- hexagonal aluminum nitride (space group P6₃mc, hexagonal), brittle cleavage along a (101̄0) sheet of Se solutes occupying N lattice sites, wurtzite structure, 1.62 Se per nm² or 1 per 4 primitive cells of the plane, neutral cell, cut between atomic planes 1.79 Å apart, with Al and N outermost on both sides: r2SCAN+rVV10 on r2SCAN geometries (remark: not checked against measurements; may depend on the slab's thickness) segregation energy per Se atom from the bulk to the relaxed fracture surface (negative for an embrittler) -5.39 eV, relative shift of the relaxed separation work from the pure-crystal value -26.7 %, relaxed cleavage energy (sum over both faces) 3.84 J/m2